Simulation summary

Calculations on tetragonal NiBa3P2O (P4/mmm) with DFT (PBE) yield a cell volume per atom of 29.7 Å^3/atom.
With DFT (PBEsol), we obtain for cubic V2Ni (Fm-3m) a heat of formation of 0.49 eV per atom.